Formula & Space group & Functional & Result \\
\hline
Pd6Si5 & P21/m & r²SCAN & density of states at the Fermi level 0.19 per eV per atom \\
Ca$_2$MgAu$_4$Si$_3$ & P$\bar{4}$m2 & r²SCAN & ε$_2$ at 0.5 eV excluding the intraband (Drude) term 56; ε$_2$ at 0.75 eV excluding the intraband (Drude) term 33; ε$_2$ at 1 eV excluding the intraband (Drude) term 18; ε$_2$ at 1.25 eV excluding the intraband (Drude) term 16; ε$_2$ at 1.5 eV excluding the intraband (Drude) term 14; ε$_2$ at 2 eV excluding the intraband (Drude) term 11 \\
C$_6$H$_5$NO$_7$PbS & P$\bar{1}$ & r²SCAN+rVV10 & conduction-band effective mass 9.10 m_0 \\
K$_3$AuBi$_2$ & C2/c & r²SCAN+rVV10 & mean Bader atomic volume of potassium 23.5 Å^3; mean Bader atomic volume of gold 38.5 Å^3; mean Bader atomic volume of bismuth 52.0 Å^3 \\
BaAu$_2$ & P6/mmm & r²SCAN & real relative permittivity (n² − k²) at 633 nm 0.06; imaginary part of the dielectric constant at a wavelength of 633 nm 18 \\
MgWNi$_6$ & P4/mmm & r²SCAN & real relative permittivity (n² − k²) at 633 nm -6.7; imaginary part of the dielectric constant at a wavelength of 633 nm 39 \\
W$_3$Mn & Pm$\bar{3}$n & r²SCAN & real relative permittivity (n² − k²) at 633 nm -5.3; imaginary part of the dielectric constant at a wavelength of 633 nm 35 \\
Rb$_2$Cu$_2$MnCl$_6$ & C2/m & r²SCAN+U+rVV10 & splitting between the top valence band and the next same-spin band 0.00 eV \\
Y$_5$Pd$_2$Bi & I4/mcm & r²SCAN & ħω_p 1.85 eV; square root of the mean-square Fermi velocity 2.23 ×10⁵ m/s; ρλ 34.6 ×10⁻¹⁶ Ω m²; lowest Drude plasma frequency 1.82 eV; max. plasma freq. 1.92 eV; ρ$_{0λ}$ along the best axis 32.4 ×10⁻¹⁶ Ω m² \\
Sc$_4$Rh$_7$P$_6$ & Im$\bar{3}$m & r²SCAN & principal EFG component V$_{zz}$ at the Sc site 6.09 ×10²¹ V/m²; asymmetry parameter η of the Sc EFG tensor 0.00; abs(C$_Q$) for Sc 32.4 MHz; highest-frequency Sc NQR line 6.94 MHz; principal EFG component V$_{zz}$ at the P site 1.56 ×10²¹ V/m²; asymmetry parameter η of the P EFG tensor 0.00 \\
TbSb$_2$ & Cmce & r²SCAN+rVV10 & E$_f$ -0.91 eV per atom \\
TaPtTe$_5$ & Cmcm & r²SCAN+rVV10 & resistivity–mean free path product along the worst axis 295 ×10⁻¹⁶ Ω m² \\
Sc$_4$Ru$_3$Ir & I4/mmm & r²SCAN & theoretical E$_g$ (with SOC) 0.00 eV \\
C$_9$H$_{12}$N$_4$S & P$\bar{1}$ & r²SCAN+rVV10 & distance between the nearest hydrogen and nitrogen atoms 1.04 Å; distance between the nearest carbon and hydrogen atoms 1.08 Å; distance between the nearest carbon and nitrogen atoms 1.30 Å; distance between the nearest carbon and sulfur atoms 1.68 Å \\
K$_4$TiO$_4$ & P$\bar{1}$ & r²SCAN & principal EFG component V$_{zz}$ at the Ti site -1.94 ×10²¹ V/m²; asymmetry parameter η of the Ti EFG tensor 0.99; abs(C$_Q$) for Ti 11.6 MHz; highest-frequency Ti NQR line 2.23 MHz \\
Y$_3$Mg$_3$IrCu$_2$ & P$\bar{6}$2m & r²SCAN & volume per atom 21.3 Å³/atom \\
NiTa$_3$S$_6$ & P6$_3$22 & r²SCAN & ħω_p 2.23 eV; square root of the mean-square Fermi velocity 3.66 ×10⁵ m/s; ρλ 36.4 ×10⁻¹⁶ Ω m²; lowest Drude plasma frequency 0.70 eV; max. plasma freq. 2.68 eV; ρ$_{0λ}$ along the best axis 25.1 ×10⁻¹⁶ Ω m² \\
Y$_3$Ni$_7$As$_4$ & C2/m & r²SCAN & unscreened Drude plasma energy 2.50 eV; minimum unscreened plasma energy over polarizations 2.15 eV; lowest plasmon excitation energy 17.21 eV; absorptance averaged over the solar spectrum in the opaque limit 50 %; daylight transmittance of a 10 nm film 28 %; hyperbolic spectral bandwidth Δ(ħω) 0.00 eV \\
BaAg(SeO$_3$)$_2$ & C2/c & r²SCAN & electron density-of-states effective mass 9.3 m_0; CB effective density of states at 300 K 7.1e+20 cm^-3; separation between the lowest conduction band and the next one of the same spin 3.51 eV; effective mass of holes 2.9 m_0; hole density-of-states effective mass 3.9 m_0; effective density of states in the valence band at 300 K 2e+20 cm^-3 \\
Zr$_2$Rh & Pnma & r²SCAN & mean ε2 over 800–2500 nm (interband only, no Drude term) 37 \\
SrNi10P6 & Cmce & r²SCAN & ħω_p 1.84 eV; square root of the mean-square Fermi velocity 1.70 ×10⁵ m/s; ρλ 27.5 ×10⁻¹⁶ Ω m²; lowest Drude plasma frequency 1.51 eV; max. plasma freq. 2.17 eV; ρ$_{0λ}$ along the best axis 21.7 ×10⁻¹⁶ Ω m² \\
La$_4$Ir$_2$Ag & R$\bar{3}$m & r²SCAN+rVV10 & mean Bader atomic volume of lanthanum 28.4 Å^3; mean Bader atomic volume of iridium 33.5 Å^3; mean Bader atomic volume of silver 34.2 Å^3 \\
C$_{10}$H$_9$N$_3$OS & P$\bar{1}$ & r²SCAN+rVV10 & E_above_hull 216 meV per atom; cohesive energy per atom 5.02 eV per atom; ρ 1.50 g/cm^3 \\
Ag$_2$CdSnBr$_6$ & R3 & r²SCAN+rVV10 & electron density-of-states effective mass 2.5 m_0; CB effective density of states at 300 K 1e+20 cm^-3; energy separation to the next conduction band 0.85 eV; effective mass of holes 1.1 m_0; hole density-of-states effective mass 2.7 m_0; effective density of states in the valence band at 300 K 1.1e+20 cm^-3 \\
KCaCd$_2$F$_8$ & Pmmm & r²SCAN & effective density of states in the valence band at 300 K 5.6e+20 cm^-3; splitting between the top valence band and the next same-spin band 0.00 eV; energy separation between the spin-up and spin-down valence-band maxima 0.01 eV \\
orthorhombic WB & - & r²SCAN & resistivity–mean free path product along the worst axis 9.24 ×10⁻¹⁶ Ω m² \\
Rb3Tl(SeO4)2 & P-3m1 & r²SCAN & electron density-of-states effective mass 0.60 m_0; CB effective density of states at 300 K 1.2e+19 cm^-3; energy separation to the next conduction band 1.35 eV; effective mass of holes 2.9 m_0; hole density-of-states effective mass 4.1 m_0; effective density of states in the valence band at 300 K 2.1e+20 cm^-3 \\
InTa4Se8 & F-43m & HSE06 & highest Ta on-site moment magnitude within atom-centered spheres 0.14 Bohr magnetons \\
Y$_5$NiPb$_3$ & P6$_3$/mcm & r²SCAN & ε$_2$ at 0.5 eV excluding the intraband (Drude) term 49; ε$_2$ at 0.75 eV excluding the intraband (Drude) term 37; ε$_2$ at 1 eV excluding the intraband (Drude) term 22; ε$_2$ at 1.25 eV excluding the intraband (Drude) term 19; ε$_2$ at 1.5 eV excluding the intraband (Drude) term 18; ε$_2$ at 2 eV excluding the intraband (Drude) term 15 \\
Cs$_2$PdBr$_3$Cl & Amm2 & r²SCAN+rVV10 & E_above_hull 20 meV per atom; cohesive energy per atom 3.13 eV per atom; ρ 3.90 g/cm^3 \\
WPt$_2$Zn & P4/mmm & r²SCAN & ε$_2$ at 0.5 eV excluding the intraband (Drude) term 60; ε$_2$ at 0.75 eV excluding the intraband (Drude) term 46; ε$_2$ at 1 eV excluding the intraband (Drude) term 44; ε$_2$ at 1.25 eV excluding the intraband (Drude) term 34; ε$_2$ at 1.5 eV excluding the intraband (Drude) term 29; ε$_2$ at 2 eV excluding the intraband (Drude) term 19 \\
AgNpBr$_5$ & C2/c & r²SCAN+U & modulus of the Np atomic spin moment with SO coupling 2.85 Bohr magnetons \\